Relaxed structures from a DFT study of the As vacancy at the As core of the Frank partial of vacancy type in GaAs (F-43m)

They can include metastable forms and reference structures, such as a clean host or a free molecule. Learned potentials proposed many of the starting structures, and made any amorphous part.

The defect in the dipole's cell (As307Ga308, charge +2), relaxed in r2SCAN:
615
Lattice="21.3215 -21.2769 -1.8854 20.0624 21.2769 1.9412 0 0 16.0337" pbc="T T T"
Ga 10.28 -3.599 -0.065
Ga 26.269 -11.035 0.036
As 26.284 -8.58 0.038
Ga 28.536 -7.626 0.018
As 33.07 -7.48 0.042
Ga 7.864 -6.615 0.04
As 28.515 -5.216 0.029
Ga 24.013 -4.54 0.044
As 7.916 -4.144 0.028
Ga 30.561 -3.893 0.041
Ga 3.353 -2.95 0.03
As 24.115 -2.106 0.044
Ga 29.554 -1.7 0.043
Ga 26.379 -1.22 0.031
As 3.493 -0.464 0.041
As 37.706 -0.359 0.049
As 19.091 -18.341 0.091
Ga 21.473 -17.576 0.094
As 21.564 -15.114 0.074
Ga 23.915 -14.33 0.063
Ga 16.935 -14.091 0.076
As 23.954 -11.87 0.053
As 16.99 -11.623 0.068
Ga 19.338 -10.944 0.064
Ga 12.429 -10.375 0.073
As 19.375 -8.494 0.06
As 12.442 -7.914 0.079
Ga 21.698 -7.751 0.052
Ga 14.806 -7.336 0.066
Ga 35.274 -6.277 0.058
As 21.712 -5.307 0.052
As 14.836 -4.89 0.076
Ga 17.2 -4.328 0.053
As 35.28 -3.747 0.053
Ga 37.637 -2.857 0.057
As 17.269 -1.915 0.065
Ga 19.58 -1.171 0.061
As 12.663 1.875 0.273
Ga 9.445 7.534 1.83
As 7.308 6.21 1.948
As 9.53 9.993 1.901
Ga 11.684 11.305 1.929
Ga 29.677 -10.643 2.033
As 29.759 -8.18 2.042
Ga 25.144 -7.765 2.044
Ga 31.893 -6.806 2.049
As 25.152 -5.315 2.045
As 11.34 -4.404 2.04
Ga 27.413 -4.392 2.031
As 31.892 -4.29 2.045
Ga 13.713 -3.901 2.043
As 4.517 -3.816 2.031
Ga 6.909 -3.127 2.039
As 27.741 -1.961 2.036
As 13.646 -1.448 2.025
Ga 16.083 -1.055 2.017
As 7.189 -0.605 2.03
As 34.066 -0.31 2.042
Ga 4.807 0.33 2.018
Ga 31.88 0.996 2.033
As 23.001 1.184 2.049
Ga 25.308 1.961 2.036
As 4.915 2.833 2.011
As 32.152 3.483 2.023
Ga 7.28 3.664 2.014
Ga 34.536 4.038 2.024
As 25.306 4.37 2.027
Ga 27.651 4.943 2.023
Ga 20.827 5.302 2.042
As 34.641 6.529 2.011
As 27.723 7.38 2.007
As 14.088 7.585 1.95
As 20.839 7.739 2
Ga 30.102 7.886 2.009
Ga 23.155 8.488 2.002
Ga 16.331 8.552 1.984
As 30.121 10.348 1.999
As 23.184 10.93 1.985
As 16.301 10.996 1.962
Ga 25.524 11.621 1.989
Ga 18.607 11.853 1.973
As 25.562 14.069 1.976
As 18.634 14.311 1.96
Ga 20.974 15.104 1.969
As 21.044 17.564 1.96
As 22.655 -18.403 2.106
Ga 17.927 -17.487 2.095
As 25.089 -15.137 2.075
As 18.049 -15.006 2.08
Ga 20.408 -14.274 2.079
Ga 27.42 -14.271 2.055
As 20.468 -11.811 2.067
As 27.454 -11.778 2.051
As 13.539 -11.315 2.065
Ga 22.802 -11.041 2.059
Ga 15.892 -10.696 2.068
As 22.835 -8.585 2.054
As 15.917 -8.24 2.064
Ga 18.27 -7.611 2.062
As 8.972 -7.517 2.052
Ga 11.322 -6.904 2.052
As 18.297 -5.176 2.064
Ga 20.614 -4.449 2.055
Ga 34.058 -2.944 2.05
As 20.697 -2.013 2.06
Ga 23.006 -1.243 2.05
Ga 38.944 0.454 2.052
As 16.166 1.328 2.128
Ga 18.458 2.086 2.073
As 18.536 4.51 2.061
Ga 14.043 5.186 2.153
As 11.603 4.613 2.478
As 10.836 6.769 3.68
Ga 12.885 8.214 3.927
As 12.884 10.66 3.934
As 15.144 14.228 3.949
As 17.499 17.59 3.95
As 19.963 20.876 3.948
As 12.447 -7.896 4.028
Ga 28.511 -7.592 4.035
As 33.076 -7.494 4.049
As 28.502 -5.192 4.042
As 14.827 -4.849 4.038
Ga 24.016 -4.542 4.05
Ga 30.56 -3.889 4.046
Ga 3.353 -2.95 4.024
As 17.228 -1.876 4.045
Ga 29.554 -1.698 4.029
Ga 19.551 -1.163 4.046
Ga 26.381 -1.226 4.048
As 3.5 -0.465 3.997
Ga 1.154 0.399 3.995
As 30.541 0.502 4.042
Ga 35.357 0.514 4.038
As 26.412 1.156 4.047
Ga 21.857 2.021 4.044
As 35.609 3.05 4.033
Ga 3.71 3.667 4.004
As 28.737 4.13 4.044
As 21.92 4.456 4.046
Ga 31.125 4.491 4.039
Ga 24.227 5.204 4.047
As 31.206 6.954 4.017
Ga 33.571 7.497 4.018
As 24.275 7.637 4.004
As 17.396 7.687 3.999
Ga 26.615 8.301 3.99
Ga 19.7 8.545 4.004
As 26.648 10.739 3.986
As 19.732 11.004 3.981
Ga 29.022 11.291 4
Ga 15.122 11.746 3.961
Ga 22.063 11.791 3.986
As 22.119 14.252 3.974
Ga 24.475 14.985 3.982
Ga 17.462 15.12 3.96
Ga 19.867 18.398 3.957
As 19.093 -18.343 4.104
Ga 21.475 -17.579 4.112
As 21.562 -15.117 4.088
Ga 23.912 -14.334 4.085
Ga 16.934 -14.096 4.08
As 23.946 -11.872 4.068
As 16.991 -11.628 4.068
Ga 26.257 -11.033 4.056
Ga 19.339 -10.945 4.069
Ga 12.437 -10.359 4.052
As 26.275 -8.577 4.052
As 19.377 -8.495 4.062
Ga 21.7 -7.751 4.058
Ga 14.806 -7.304 4.05
Ga 7.898 -6.549 4.056
Ga 35.275 -6.278 4.062
As 21.715 -5.307 4.056
Ga 17.192 -4.292 4.06
As 7.983 -4.052 4.065
As 35.28 -3.748 4.052
Ga 10.365 -3.441 4.13
Ga 37.637 -2.855 4.064
As 24.116 -2.109 4.053
As 37.705 -0.357 4.054
As 19.554 1.267 4.081
Ga 14.745 1.775 4.118
As 8.394 2.696 4.068
As 15.061 4.244 4.112
Ga 17.334 5.223 4.054
Ga 13.056 -0.193 4.164
Ga 8.322 0.136 4.153
Ga 10.656 3.564 4.449
As 10.569 -0.951 4.748
Ga 28.625 1.837 4.8
Ga 9.538 7.299 5.836
As 9.592 9.846 5.85
As 7.305 6.17 5.927
Ga 11.686 11.282 5.936
Ga 29.706 -10.685 5.975
As 15.913 -8.25 6.044
As 29.771 -8.207 6.011
Ga 11.358 -7.031 6.05
Ga 31.892 -6.805 6.046
As 11.421 -4.59 6.03
Ga 27.412 -4.384 6.049
As 31.892 -4.286 6.05
As 4.481 -3.827 6.035
As 27.759 -1.956 6.047
Ga 4.667 0.346 6.026
Ga 31.939 0.875 6.043
As 22.951 1.173 6.044
Ga 25.231 1.919 6.036
As 4.89 2.833 6.022
As 32.15 3.42 6.031
Ga 34.522 4.028 6.035
As 25.347 4.351 6.031
Ga 27.676 5.077 6.026
Ga 20.8 5.3 6.041
As 34.64 6.521 6.024
As 13.991 7.479 5.956
As 27.711 7.477 6.012
As 20.856 7.74 6.003
Ga 30.108 7.907 6.014
Ga 16.245 8.492 5.987
Ga 23.171 8.501 6.003
As 30.131 10.366 6.003
As 23.2 10.945 5.99
As 16.278 10.956 5.967
Ga 25.547 11.629 5.994
Ga 18.587 11.834 5.978
As 25.596 14.091 5.987
As 18.625 14.298 5.965
Ga 20.968 15.098 5.972
As 21.042 17.561 5.961
As 22.666 -18.403 6.126
Ga 17.922 -17.486 6.103
As 25.11 -15.14 6.088
As 18.045 -15.005 6.088
Ga 20.402 -14.273 6.088
Ga 27.459 -14.292 6.074
As 20.465 -11.81 6.075
As 27.469 -11.794 6.051
As 13.529 -11.293 6.068
Ga 22.797 -11.038 6.07
Ga 15.89 -10.702 6.063
As 22.834 -8.581 6.063
Ga 25.141 -7.759 6.055
Ga 18.265 -7.618 6.061
As 8.979 -7.532 6.053
As 25.153 -5.31 6.054
As 18.291 -5.183 6.057
Ga 20.607 -4.454 6.057
Ga 13.758 -3.961 6.065
Ga 6.847 -3.125 6.056
Ga 34.073 -2.96 6.057
As 20.669 -2.021 6.054
As 13.879 -1.522 6.104
Ga 22.983 -1.254 6.05
Ga 16.236 -1.049 6.126
As 6.947 -0.596 6.067
As 34.126 -0.341 6.051
Ga 38.952 0.452 6.06
Ga 18.41 2.101 6.085
Ga 7.27 3.643 6.074
As 18.496 4.523 6.075
Ga 13.884 5.036 6.077
As 16.096 1.348 6.156
As 12.04 3.429 6.373
As 10.419 -1.104 7.289
Ga 28.624 1.839 7.272
Ga 10.29 -3.556 7.929
As 10.706 6.813 7.886
As 12.874 10.631 7.946
Ga 28.534 -7.624 8.03
As 28.513 -5.214 8.042
As 14.854 -4.941 8.041
As 7.929 -4.131 8.036
Ga 3.353 -2.949 8.042
As 24.118 -2.107 8.05
Ga 26.381 -1.221 8.039
Ga 8.346 0.226 7.956
Ga 1.153 0.399 8.034
As 30.537 0.501 8.041
As 26.413 1.161 8.03
As 35.607 3.046 8.04
Ga 3.73 3.664 8.031
As 28.737 4.136 8.012
As 21.921 4.456 8.038
Ga 31.126 4.492 8.018
Ga 24.227 5.204 8.013
As 31.206 6.956 8.016
Ga 33.567 7.512 8.02
As 24.27 7.636 8.013
As 17.442 7.768 7.991
Ga 12.828 8.166 7.955
Ga 26.61 8.297 8.03
Ga 19.738 8.584 7.998
As 26.642 10.733 8.009
As 19.749 11.031 7.984
Ga 29.013 11.282 8.004
Ga 15.109 11.738 7.963
Ga 22.075 11.803 7.99
As 15.141 14.227 7.956
As 22.117 14.258 7.978
Ga 24.467 14.981 7.982
Ga 17.461 15.12 7.965
As 17.502 17.593 7.956
Ga 19.875 18.402 7.964
As 19.989 20.88 7.955
As 19.087 -18.341 8.111
Ga 21.468 -17.576 8.117
As 21.562 -15.113 8.092
Ga 23.913 -14.328 8.085
Ga 16.934 -14.09 8.088
As 23.952 -11.868 8.072
As 16.988 -11.622 8.073
Ga 26.267 -11.031 8.056
Ga 19.337 -10.944 8.076
Ga 12.425 -10.374 8.081
As 26.282 -8.577 8.055
As 19.373 -8.495 8.067
As 12.441 -7.912 8.079
Ga 21.696 -7.751 8.065
As 33.071 -7.478 8.057
Ga 14.816 -7.372 8.053
Ga 7.872 -6.606 8.053
Ga 35.274 -6.276 8.072
As 21.712 -5.307 8.061
Ga 24.013 -4.54 8.056
Ga 17.209 -4.344 8.077
Ga 30.561 -3.894 8.054
As 35.28 -3.747 8.069
Ga 37.637 -2.856 8.073
As 17.292 -1.933 8.114
Ga 29.554 -1.701 8.06
Ga 19.596 -1.178 8.085
Ga 12.739 -0.597 8.094
As 3.496 -0.464 8.053
As 37.706 -0.359 8.066
Ga 35.357 0.512 8.063
As 19.595 1.252 8.053
Ga 21.886 2.02 8.055
As 8.545 2.837 8.062
As 15.092 4.491 8.13
Ga 17.372 5.338 8.08
Ga 14.99 2.085 8.241
Ga 10.689 4.305 8.227
As 12.626 1.717 8.928
Ga 9.46 7.547 9.829
As 9.53 10.005 9.908
Ga 11.685 11.307 9.941
Ga 29.675 -10.633 10.039
As 11.322 -4.451 10.042
Ga 27.413 -4.394 10.047
As 4.504 -3.825 10.044
Ga 6.892 -3.156 10.042
As 27.741 -1.962 10.05
As 13.739 -1.741 10.045
As 7.168 -0.641 10.022
Ga 4.804 0.323 10.033
Ga 25.32 1.961 10.047
As 4.956 2.825 10.041
As 32.15 3.483 10.039
Ga 34.534 4.038 10.041
As 25.307 4.371 10.036
Ga 27.652 4.944 10.034
Ga 20.83 5.309 10.042
As 7.337 6.191 9.973
As 34.64 6.529 10.026
As 27.723 7.38 10.019
As 14.091 7.632 9.962
As 20.846 7.747 10.014
Ga 30.102 7.884 10.021
Ga 23.161 8.493 10.014
Ga 16.337 8.575 9.99
As 30.12 10.346 10.009
As 23.19 10.937 9.999
As 16.306 11.015 9.974
Ga 25.53 11.627 10.003
Ga 18.612 11.864 9.984
As 25.569 14.076 9.99
As 18.637 14.319 9.973
Ga 20.977 15.108 9.981
As 21.045 17.568 9.973
As 22.662 -18.405 10.122
Ga 17.921 -17.484 10.112
As 25.094 -15.141 10.089
As 18.044 -15.002 10.096
Ga 20.404 -14.271 10.095
Ga 27.427 -14.278 10.059
As 20.464 -11.809 10.082
As 27.456 -11.781 10.065
As 13.536 -11.317 10.076
Ga 22.798 -11.038 10.075
Ga 15.893 -10.709 10.08
As 22.832 -8.582 10.07
As 15.919 -8.261 10.07
As 29.757 -8.173 10.055
Ga 25.142 -7.762 10.06
Ga 18.272 -7.632 10.077
As 8.957 -7.545 10.063
Ga 11.307 -6.94 10.058
Ga 31.894 -6.805 10.065
As 25.15 -5.313 10.06
As 18.31 -5.2 10.078
Ga 20.623 -4.459 10.071
As 31.89 -4.289 10.062
Ga 13.739 -4.133 10.053
Ga 34.058 -2.944 10.067
As 20.725 -2.024 10.073
Ga 23.027 -1.246 10.064
Ga 16.118 -1.098 10.088
As 34.065 -0.31 10.059
Ga 38.943 0.454 10.069
Ga 31.877 0.995 10.05
As 23.019 1.181 10.055
As 16.297 1.293 10.103
Ga 18.558 2.092 10.074
Ga 7.358 3.624 10.06
As 18.538 4.521 10.058
Ga 13.988 5.242 10.164
As 11.573 4.713 10.646
As 12.818 1.453 11.411
As 10.831 6.86 11.717
Ga 12.887 8.251 11.941
As 12.443 -7.92 12.043
Ga 3.348 -2.956 12.041
Ga 29.552 -1.7 12.048
As 3.494 -0.471 12.012
Ga 1.152 0.398 12.012
Ga 15.117 2.096 12.037
As 35.605 3.05 12.05
Ga 3.725 3.659 12.017
As 21.928 4.457 12.049
As 31.202 6.952 12.032
Ga 33.567 7.495 12.032
As 24.273 7.634 12.018
As 17.439 7.774 12.014
Ga 26.613 8.293 12.003
Ga 19.738 8.589 12.021
As 12.89 10.685 11.956
As 26.64 10.728 12.001
As 19.747 11.035 11.996
Ga 29.014 11.27 12.012
Ga 15.129 11.759 11.977
Ga 22.074 11.804 12.001
As 15.147 14.237 11.966
As 22.118 14.26 11.988
Ga 24.471 14.979 11.996
Ga 17.465 15.124 11.975
As 17.5 17.594 11.966
Ga 19.868 18.399 11.973
As 19.963 20.877 11.964
As 19.091 -18.341 12.118
Ga 21.473 -17.579 12.123
As 21.56 -15.116 12.102
Ga 23.91 -14.333 12.093
Ga 16.931 -14.094 12.1
As 23.945 -11.871 12.082
As 16.987 -11.625 12.091
Ga 26.256 -11.031 12.067
Ga 19.337 -10.949 12.089
Ga 12.431 -10.376 12.067
As 26.273 -8.575 12.067
As 19.376 -8.501 12.084
Ga 21.699 -7.754 12.077
Ga 28.512 -7.595 12.054
As 33.076 -7.489 12.07
Ga 14.817 -7.378 12.083
Ga 7.853 -6.625 12.069
Ga 35.276 -6.277 12.082
As 21.717 -5.31 12.077
As 28.499 -5.195 12.061
As 14.851 -4.947 12.077
Ga 24.019 -4.543 12.069
Ga 17.205 -4.342 12.077
As 7.896 -4.154 12.071
Ga 30.558 -3.893 12.064
As 35.28 -3.747 12.071
Ga 37.637 -2.856 12.082
As 24.125 -2.109 12.074
As 17.288 -1.927 12.061
Ga 19.597 -1.175 12.062
Ga 26.387 -1.224 12.067
Ga 12.715 -0.853 12.084
As 37.705 -0.357 12.071
Ga 8.232 0.101 12.149
As 30.537 0.501 12.06
Ga 35.356 0.514 12.055
As 26.408 1.158 12.068
As 19.613 1.256 12.088
Ga 21.902 2.022 12.059
As 8.556 2.602 12.089
As 28.733 4.129 12.06
As 15.188 4.485 12.111
Ga 31.122 4.49 12.055
Ga 24.232 5.203 12.056
Ga 17.453 5.344 12.069
Ga 10.266 -3.643 12.157
Ga 11.054 2.941 12.271
As 10.348 -1.221 12.783
Ga 28.621 1.838 12.821
Ga 9.516 7.333 13.819
As 7.313 6.156 13.926
As 9.586 9.869 13.863
Ga 29.708 -10.688 13.997
As 29.771 -8.209 14.034
Ga 4.652 0.342 14.042
As 4.929 2.826 14.018
As 32.147 3.421 14.048
Ga 7.34 3.616 14.035
As 25.342 4.35 14.048
Ga 27.672 5.072 14.043
As 34.637 6.522 14.041
As 13.984 7.492 13.979
As 27.705 7.472 14.03
As 20.862 7.74 14.02
Ga 30.103 7.898 14.032
Ga 16.25 8.502 14.01
Ga 23.173 8.492 14.022
As 30.124 10.354 14.021
As 23.187 10.931 14.008
As 16.278 10.964 13.987
Ga 11.686 11.289 13.958
Ga 25.53 11.598 14.012
Ga 18.59 11.839 13.997
As 25.557 14.05 14.004
As 18.623 14.301 13.983
Ga 20.966 15.097 13.989
As 21.038 17.56 13.978
As 22.667 -18.404 14.129
Ga 17.922 -17.485 14.119
As 25.107 -15.14 14.094
As 18.044 -15.003 14.106
Ga 20.403 -14.273 14.104
Ga 27.453 -14.292 14.066
As 20.464 -11.81 14.094
As 27.469 -11.795 14.059
As 13.527 -11.295 14.089
Ga 22.797 -11.038 14.086
Ga 15.889 -10.707 14.098
As 22.834 -8.582 14.082
As 15.912 -8.256 14.098
Ga 25.142 -7.76 14.073
As 8.967 -7.556 14.073
Ga 18.266 -7.628 14.087
Ga 11.353 -7.079 14.076
Ga 31.89 -6.803 14.066
As 25.152 -5.311 14.075
As 18.297 -5.196 14.086
As 11.411 -4.652 14.07
Ga 20.612 -4.459 14.08
Ga 27.412 -4.386 14.07
As 31.891 -4.285 14.069
Ga 13.76 -4.045 14.081
As 4.464 -3.842 14.054
Ga 6.829 -3.164 14.075
Ga 34.073 -2.959 14.075
As 20.683 -2.025 14.082
As 27.758 -1.956 14.071
As 13.897 -1.616 14.057
Ga 22.993 -1.254 14.074
Ga 16.244 -1.061 14.07
As 6.914 -0.632 14.09
As 34.125 -0.34 14.068
Ga 38.952 0.452 14.077
Ga 31.937 0.876 14.06
As 22.949 1.173 14.079
As 16.164 1.341 14.1
Ga 25.229 1.918 14.064
Ga 18.471 2.101 14.075
Ga 34.519 4.03 14.052
As 18.541 4.529 14.081
Ga 14.012 5.051 14.149
Ga 20.834 5.3 14.058
As 12.04 3.498 14.503
As 10.38 -1.18 15.303
Ga 28.623 1.839 15.295
Ga 12.714 -0.532 15.894
As 10.662 6.862 15.88
Ga 8.328 0.197 15.965
Ga 3.732 3.663 16.017
As 28.734 4.137 16.032
Ga 31.124 4.492 16.037
Ga 24.227 5.198 16.038
As 31.204 6.955 16.036
Ga 33.566 7.511 16.039
As 24.266 7.629 16.034
As 17.456 7.785 16.01
Ga 12.829 8.16 15.985
Ga 19.75 8.592 16.015
As 12.871 10.626 15.969
As 26.633 10.72 16.029
As 19.749 11.035 16.003
Ga 29.006 11.265 16.025
Ga 15.108 11.735 15.986
Ga 22.074 11.8 16.009
As 15.14 14.224 15.976
As 22.108 14.253 15.998
Ga 24.456 14.967 16.002
Ga 17.461 15.118 15.986
As 17.502 17.592 15.975
Ga 19.875 18.4 15.983
As 19.987 20.879 15.973
Ga 1.151 0.399 16.051
As 30.537 0.502 16.06
Ga 35.357 0.513 16.08
As 26.411 1.161 16.056
As 19.561 1.258 16.093
Ga 21.862 2.019 16.088
As 8.512 2.839 16.083
As 35.607 3.048 16.056
As 21.922 4.453 16.068
Ga 17.459 5.365 16.095
Ga 26.606 8.286 16.052
Ga 15.076 2.105 16.152
Ga 10.552 4.394 16.221
As 15.206 4.502 16.163
